According to LDA, triclinic C4H5N3Se (space group P-1, no. 2) (on the lattice of C4H5N3S) (remark: doubtful) has a harmonic average of the effective mass of holes over crystal directions of 3.003 mₑ.

At the HSE06+D3 level, monoclinic C5FeO5 (space group C2/c, no. 15) (-2% biaxial strain in the (001) plane) (remark: doubtful) shows a harmonic average of the effective mass of holes over crystal directions of 6.156 mₑ.

According to LAK, monoclinic Na2ScBiSe2S2 (space group P2/m, no. 10) has a harmonic average of the effective mass of holes over crystal directions of 0.458 mₑ and a 50th-percentile optical transition energy of 4.908 eV.

At the r²SCAN level, rhombohedral indium gallium aluminum arsenide In2Ga2Al3As7 (space group R3m, no. 160) shows a harmonic average of the effective mass of holes over crystal directions of 0.178 mₑ.

At the LAK level, orthorhombic barium strontium titanium oxide Ba5SrTi4O14 (space group Amm2, no. 38) (at 1.5 GPa) (remark: doubtful) shows a harmonic average of the effective mass of holes over crystal directions of 1.453 mₑ.

According to HSE06+D3(BJ), orthorhombic C4H10N2O4 (space group Pccn, no. 56) (+2% biaxial strain in the (010) plane) (remark: doubtful) has a harmonic average of the effective mass of holes over crystal directions of 3.189 mₑ.

According to r²SCAN+D3(BJ)-ATM, CH3N3O2Se (space group P-1) (remark: doubtful) has a harmonic average of the effective mass of holes over crystal directions of 3.859 mₑ.

According to TASK, cubic Li-Hf-Rh-Pb compound LiHfRhPb (space group F-43m, no. 216) has a harmonic average of the effective mass of holes over crystal directions of 0.413 mₑ.

At the r²SCAN+D3(BJ) level, rhombohedral SiBr3 (space group R-3, no. 148) (on the lattice of SiI3) (remark: doubtful) shows a harmonic average of the effective mass of holes over crystal directions of 2.409 mₑ.

According to HSE06, triclinic C6H12O6Re2S2 (space group P-1, no. 2) (remark: doubtful) has a harmonic average of the effective mass of holes over crystal directions of 4.094 mₑ.

At the TASK level, BaSrCl4 (space group P4/mmm) (+0.8% biaxial strain in the (110) plane) shows a harmonic average of the effective mass of holes over crystal directions of 1.245 mₑ.

At the r²SCAN level, Al2TeO6 (space group P-31m) (-3% biaxial strain in the (11-20) plane) shows a harmonic average of the effective mass of holes over crystal directions of 0.999 mₑ, a strain-induced change in total energy of 29.84 meV atom⁻¹ and an average in-plane stress (tensile positive) of -17.69 GPa.

At the rev-vdW-DF2 level, Hg3GeO4 (space group P1) (+1.5% biaxial strain in the (100) plane) (remark: doubtful) shows a harmonic average of the effective mass of holes over crystal directions of 1.155 mₑ.

According to r²SCAN, Ag2InF5 (space group Cmcm) (+0.5% biaxial strain in the (010) plane) (remark: doubtful) has a harmonic average of the effective mass of holes over crystal directions of 3.848 mₑ.

At the TM level, monoclinic IrSbS (space group P21/c, no. 14) shows a harmonic average of the effective mass of holes over crystal directions of 0.413 mₑ.

At the r²SCAN level, cubic perovskite KMnCl3 (at 2 GPa) shows a harmonic average of the effective mass of holes over crystal directions of 1.190 mₑ and a highest spin magnetic moment among all atomic sites of 4.433 μ_B. As measured, KMnCl3 (orthorhombic, Pnma) at ambient pressure has an ordered moment of 3.78 μB (for Mn, 1.4 K).

According to r²SCAN, monoclinic Cs2RbKCd4P4 (space group C2/m, no. 12) (+1% biaxial strain in the (010) plane) has a harmonic average of the effective mass of holes over crystal directions of 0.129 mₑ, a strain-induced change in total energy of 0.966 meV atom⁻¹ and an average in-plane stress (tensile positive) of 0.626 GPa.

At the optB86b-vdW level, cubic SrMgYTaO6 (space group F-43m, no. 216) shows a harmonic average of the effective mass of holes over crystal directions of 1.150 mₑ.

At the r²SCAN level, Sr2TaNO3 (space group Immm) (at 2 GPa) (remark: doubtful) shows a harmonic average of the effective mass of holes over crystal directions of 0.357 mₑ.

At the PBEsol level, SrO2 (space group Pnma) (+1.5% biaxial strain in the (010) plane) (remark: doubtful) shows a harmonic average of the effective mass of holes over crystal directions of 1.561 mₑ.

At the r²SCAN+rVV10 level, Ge2SeTe (space group Cm) shows a harmonic average of the effective mass of holes over crystal directions of 0.414 mₑ and a 50th-percentile optical transition energy of 2.872 eV.

At the N12 level, tetragonal NaHSe (space group P4mm, no. 99) (remark: doubtful) shows a harmonic average of the effective mass of holes over crystal directions of 1.231 mₑ.

At the LDA level, triclinic C26H18Se2 (space group P-1, no. 2) (at 1 GPa) (remark: doubtful) shows a harmonic average of the effective mass of holes over crystal directions of 3.541 mₑ.

According to r²SCAN+rVV10, monoclinic C3H6CrN2O6 (space group P21/m, no. 11) (-1.5% biaxial strain in the (001) plane) (remark: doubtful) has a harmonic average of the effective mass of holes over crystal directions of 4.729 mₑ.